{"formula": "In5AsP3Sb", "sg": "P1, no. 1", "xc": "r2SCAN meta-GGA", "directional harmonic mean hole mass ⟨1/m_h*⟩⁻¹ [m_0]": 0.108, "mixing energy relative to In5As4Sb and In5P4Sb in the I-4 structure [meV/atom]": 1.140}
{"formula": "L10 VIr", "case": "nickel on the iridium site, 1 in 16", "xc": "r2SCAN+rVV10", "substitutional energy [eV]": 0.6}
{"formula": "Cs2Sn2O3", "sg": "R-3m", "case": "Ba substituting for Cs (site 2 of 2), 25% Ba", "xc": "HSE06 hybrid DFT", "calculated maximum gap around the Fermi energy [eV]": 1.142, "calculated energy gap between occupied and unoccupied states [eV]": 0.000}
{"formula": "BaSrCaFeO6", "sg": "F-43m", "case": "K substituting for Ca, 1 in 4", "xc": "DFT (PBEsol)", "N(E) within ~0.4 eV of E_F [states/eV per atom]": 0.487, "spin polarization near the Fermi level [%]": -6.62, "cell spin magnetic moment [μ_B]": 13, "largest local magnetic moment (spin contribution) [μ_B]": 2.235}
{"formula": "Co3Si", "sg": "P6_3/mmc, no. 194", "case": "vanadium on the cobalt site, 1 in 18", "xc": "PET-OMat-S (machine-learned potential)", "substitutional energy [eV]": -0.4}
{"formula": "CdC2O4", "sg": "P2_1/c, no. 14", "case": "silicon on the carbon site, 1 in 8", "xc": "DFT (PBEsol)", "calculated maximum gap around the Fermi energy [eV]": 2.728, "calculated energy gap between occupied and unoccupied states [eV]": 2.728}
{"formula": "Gd2V2O7", "sg": "P-1, no. 2", "case": "neutral vanadium monovacancy (4-fold site), 44-atom cell", "xc": "r2SCAN0", "remark": "not the ground state", "calculated energy gap between occupied and unoccupied states [eV]": 3.346, "cell spin magnetic moment [μ_B]": 59, "largest local magnetic moment (spin contribution) [μ_B]": 6.949}
{"formula": "Sc3Fe8Ga", "sg": "R3m, no. 160", "xc": "r2SCAN meta-GGA", "N(E) within ~0.4 eV of E_F [states/eV per atom]": 0.687, "spin polarization near the Fermi level [%]": -25.04, "largest local magnetic moment (spin contribution) [μ_B]": 2.222}
{"formula": "Sc4Co2Cu", "sg": "R-3m, no. 166", "xc": "DFT (PBEsol)", "softest optical mode frequency at q = 0 (negative if unstable) [1/cm]": 119.6}
{"formula": "(11-20) YSiO surface", "sg": "R-3m, no. 166", "case": "7.5 Å film", "xc": "rev-vdW-DF2", "remark": "doubtful: it includes the strain energy of another functional's geometry", "surface formation energy [J m-2]": 1.5}
{"formula": "(11-20) SrIrCoO6 surface", "sg": "P312, no. 149", "case": "10.1 Å film", "xc": "DFT-LDA", "remark": "doubtful", "vacuum work function [eV]": 5.8}
{"formula": "Pd13Te3", "sg": "Fd-3m, no. 227", "case": "copper on the palladium site (next to 1 Te), 1 in 26", "xc": "HISS", "N(E) within ~0.4 eV of E_F [states/eV per atom]": 0.393}
{"formula": "Ti4TaNb3C8", "sg": "C2/m", "case": "neutral Ti vacancy (site 2 of 2), 48-atom cell", "xc": "r2SCAN meta-GGA", "mean radial shift ⟨Δr⟩ of the defect's first neighbours (negative if inward) [Å]": 0.073, "max. displacement of host atoms [Å]": 0.101}
{"formula": "Pt4S3Se5", "sg": "Cm, no. 8", "case": "sheet, 2 layers", "xc": "HSE06+D3", "cleavage energy E_cl [J m-2]": 0.4}
{"formula": "cubic SrTiO3", "sg": "Pm-3m", "case": "Er substituting for Sr, 1 in 8", "xc": "DFT (PBEsol)", "remark": "doubtful: the cell's symmetry or starting geometry may have kept it from a lower structure", "substitutional energy [eV]": 0.0}
{"formula": "CaFe2Ni3", "sg": "P6/mmm, no. 191", "case": "neutral nickel monovacancy, 36-atom cell, from the pure elements", "xc": "SevenNet-0 (machine-learned potential)", "E_form [eV]": 1.8}